First-principles data

## Sc2AlNbO7 (Cm)
DFT-PBEsol results
remark: doubtful
orientationally averaged effective hole mass (harmonic average): 3.439 m0